Mg2CuGa4 (P4/mmm)
functional: r²SCAN
computed bandgap: 0.00 eV

CaMn4O5 (R-3m)
functional: r2SCAN+U
volume: 11.5 A^3/atom